Within DFT (PBE), Ag2InGaTe4 in I-4 is found to have an E_mix (ref. AgInTe2 and AgGaTe2, both I-42d) of 1.004 meV per atom.